DFT results

Crystal	Functional	Remark	Result
a-Te₅₆Ge₂₇Sb₁₇	r²SCAN with HSE06's shift	a learned potential made the glass	n (λ = 1550 nm) 4.891
amorphous Y₂O₃-doped ZrO₂ (13 mol% Y₂O₃)	r²SCAN with HSE06's shift	a learned potential made the glass	calculated optical gap E_opt from Tauc extrapolation 5.21 eV; n (λ = 633 nm) 2.118
amorphous Sb31As12Te57	r²SCAN with HSE06's shift	a learned potential made the glass	n (λ = 1550 nm) 4.985
a-S₇₆As₁₈Te₆	r²SCAN with HSE06's shift	a learned potential made the glass	n (λ = 1550 nm) 2.390
a-SnO₂-ZnO-MgO (36 mol% ZnO and 23 mol% MgO, balance SnO₂)	DFT (r2SCAN)	a learned potential made the glass	DC dielectric constant 14.0
a-Sb₅₆Te₃₁In₁₃	r²SCAN+rVV10	a learned potential made the glass	density 6.116 g/cm³; elastic modulus 30.1 GPa; average coordination number Z 3.06; average bond length 2.908 angstrom; per-atom formation energy -0.00641 eV per atom
amorphous In70Al16Si14 oxide	r²SCAN+rVV10	a learned potential made the glass	density 5.832 g/cm³; elastic modulus 109 GPa; average cation coordination number 5.29; average bond length 2.056 angstrom; per-atom formation energy -2.19 eV per atom
a-In₀.₆Zn₀.₄O₁.₃	r²SCAN with HSE06's shift	a learned potential made the glass	n (λ = 633 nm) 2.178